LaF3(0001) slab, ligand transfer F* + SiHCl(CH3)2 → H* + SiFCl(CH3)2, which hands H to a top La atom (originally bonded to 9 F), 1.33 nm² supercell | ωB97M-V//r2SCAN+rVV10 (remark: r2SCAN+rVV10 missed its lab check on barriers; a higher saddle may lie on the way; a lower path may exist; the barrier may be largely the molecule's release from another site; the saddle covers only a later part of the step; the saddle covers only part of the step) | barrier for the reverse step, starting from the adsorbed products: 0.13 eV
gaseous TiF2Cl, name: chlorodifluorotitanium | binary-encounter-Bethe (BEB) theory on Hartree-Fock orbitals with an ωB97M-V threshold (remark: not checked against measurements) | electron-impact ionisation rate coefficient for Maxwellian electrons at kT = 2 eV: 8.8e-17 m³/s | electron-impact ionisation rate coefficient for Maxwellian electrons at kT = 3 eV: 8.8e-16 m³/s | electron-impact ionisation rate coefficient for Maxwellian electrons at kT = 5 eV: 7e-15 m³/s | electron-impact ionisation rate coefficient for Maxwellian electrons at kT = 10 eV: 4.3e-14 m³/s
BN (F-43m), pair made of the nitrogen vacancy and a carbon-on-nitrogen substitution, charge +1, spin 1/2, about Cs symmetry, nucleus: B with 1 C at 1.49 Å and 2 N at 1.50 Å, 2.94 Å from the atom with the most spin | r2SCAN on HSE06 geometries (remark: in a test radical the isotropic part was over 25% off the all-electron value) | isotropic hyperfine parameter a for ¹¹B: 8.34 MHz | b(¹¹B) (A∥ = a + 2b): 4.72 MHz
CO2 adsorbed on Al-terminated Ni2Al3(10-11) | optB88-vdW//rev-vdW-DF2 (remark: the same calculation in rev-vdW-DF2 missed its lab check) | E_ads (negative if bound): -2.00 eV | formation energy referenced to gas-phase H2O, CH4 and H2: -0.12 eV
α-cristobalite SiO2(101) with 4.9 single silanols per nm², band of the bend of OH bonded to Si and Zr (mixed with the bend of OH bonded to Si; Si-O stretch of OH bonded to Si; one mode per cell) at the reacting site before the step Zr-O-H* + HfCl4 → Zr-O-HfCl3* + HCl (earlier: ZrCl4 binds at O-H and loses Cl as HCl, then H2O replaces the grafted group's Cl with OH, releasing HCl (three times)), 1.6 nm² cell | r2SCAN+rVV10 | contribution of the assigned motion to the band: 36 %
Rh_3 on clean hexagonal La2O3(0001), lowest-energy 2D structure, lying flat | r2SCAN+rVV10 | shortest Rh-Rh bond length in the cluster: 2.45 angstrom | minimum distance to surface O atoms: 2.05 angstrom | Bader net charge on the supported cluster (positive = electron-deficient): -0.08 e | net spin magnetisation of the cluster by Hirshfeld partitioning: 4.7 μB | metal–support adhesion energy of the whole cluster, with the free cluster held in its adsorbed shape (positive if bound): 4.28 eV
diamond (C), pair made of oxygen at a substitutional site and aluminum at a substitutional site, charge -2, spin 1/2, about C1 symmetry, nucleus: Al with 1 O at 1.64 Å and 4 C at 1.81 to 2.21 Å, part of the defect, 2.5 Å from the atom with the most spin | DD-PBE0 on HSE06 geometries (remark: the isotropic part lacks core polarization) | ²⁷Al isotropic hyperfine coupling constant: -7.87 MHz | ²⁷Al anisotropic hyperfine constant b (A∥ = a + 2b): 1.45 MHz
LiNbO3-type LiTaO3, gold-on-tantalum substitution | G₀W₀@r2SCAN + r2SCAN relaxation energies (remark: spin-orbit coupling matters here, and is left out; less sure for a partly filled d or f shell; a charge may not be stable; the host's gap is unsure; not converged with the cell's size; not checked against measurements) | (+1/0) defect level above the top of the valence band: 0.74 eV | (−1/−2) defect level above the top of the valence band: 2.74 eV | (−2/−3) defect level above the top of the valence band: 3.58 eV | (−3/−4) defect level above the top of the valence band: 3.55 eV